DFT results

[r2SCAN] La3Pd3As4 [I-43d, no. 220]: density of states within about 0.4 eV of the Fermi level = 0.755 states/eV per atom
[PBEsol] OsO2 [P42/mnm, no. 136], B_i⁰ defect, 24-atom supercell, O-rich conditions: defect formation energy = 1.14 eV